DFT results

formula, case, theory, remark, ΔEm for migration in the (1 0 0) plane [eV]
ZrO2, "Cl migration by the vacancy mechanism, monoclinic, on O's site, paired with a vacancy of O, charge +1", DFT-r2SCAN, At the highest saddle the closed shell isn't the lowest electronic state; this method missed its lab check, 2.49